{"formula": "NbTa₆C₇", "sg": "R-3m", "case": "biaxially strained by +1% in the (0001) plane", "xc": "PBEsol", "relative change in the (0001) interplanar spacing [%]": -0.724}
{"formula": "Zn₈S₅Se₃", "sg": "P3m1", "case": "biaxially strained by +3% in the (0001) plane", "xc": "PBEsol", "relative change in the (0001) interplanar spacing [%]": -1.838}
{"formula": "RuNi", "sg": "R-3m", "case": "+1% biaxial strain in the (0001) plane", "xc": "r2SCAN", "relative change in the (0001) interplanar spacing [%]": -0.606}
{"formula": "GaAlO3", "sg": "R3", "case": "+1.5% biaxial strain in the (0001) plane", "xc": "PBE", "relative change in the (0001) interplanar spacing [%]": -0.705}
{"formula": "Ru₆La₂SiGe₃", "sg": "P-6m2", "case": "biaxially strained by -2.4% in the (0001) plane", "xc": "PBEsol", "relative change in the (0001) interplanar spacing [%]": 2.020}
{"formula": "Bi₂Sb₂Se₃Te₃", "sg": "R3m", "case": "biaxially strained by +1% in the (0001) plane", "xc": "PBE+D3(BJ)", "relative change in the (0001) interplanar spacing [%]": -1.097}
{"formula": "kochkarite (Bi₄PbTe₇)", "sg": "P-3m1", "case": "biaxially strained by -1.5% in the (0001) plane", "xc": "PBE+D3(BJ)", "relative change in the (0001) interplanar spacing [%]": 1.601}
{"formula": "4H-Ge", "sg": "P63/mmc", "case": "+1.2% biaxial strain in the (0001) plane", "xc": "PBE", "relative change in the (0001) interplanar spacing [%]": -0.481}
{"formula": "HfAl₂CdO₆", "sg": "P-3m1", "case": "biaxially strained by +1.5% in the (0001) plane", "xc": "PBE", "relative change in the (0001) interplanar spacing [%]": -1.400}
{"formula": "Si2GeSn", "sg": "P3m1", "case": "-3% biaxial strain in the (0001) plane", "xc": "PBE", "relative change in the (0001) interplanar spacing [%]": 1.092}
{"formula": "MgS", "sg": "P6₃mc", "case": "biaxially strained by +2% in the (0001) plane", "xc": "PBEsol", "relative change in the (0001) interplanar spacing [%]": -1.769}
{"formula": "WTaS₃Se", "sg": "P3m1", "case": "biaxially strained by +0.5% in the (0001) plane", "xc": "PBE+D3(BJ)", "relative change in the (0001) interplanar spacing [%]": -0.127}
{"formula": "FeCuC₂O₆", "sg": "R-3", "case": "biaxially strained by -0.75% in the (0001) plane", "xc": "PBE", "relative change in the (0001) interplanar spacing [%]": 0.796}
{"formula": "VFeO₃", "sg": "R3c", "case": "biaxially strained by -3% in the (0001) plane", "xc": "r2SCAN", "relative change in the (0001) interplanar spacing [%]": 2.938}
{"formula": "2H-GaCuO₂", "sg": "P6₃/mmc", "case": "biaxially strained by -0.8% in the (0001) plane", "xc": "PBE", "relative change in the (0001) interplanar spacing [%]": 0.329}
{"formula": "GaIn₃Li₄Se₈", "sg": "R3m", "case": "biaxially strained by +0.5% in the (0001) plane", "xc": "PBE", "relative change in the (0001) interplanar spacing [%]": -0.354}